compound; space group; method; remark; energy of mixing from FePt2Ni2 and MnPt2Ni2 in the R-3m structure [meV/atom]
Ni₄Pt₄FeMn; P2/m; OFR2; "not the ground state; doubtful: it includes the strain energy of another functional's geometry"; 3.116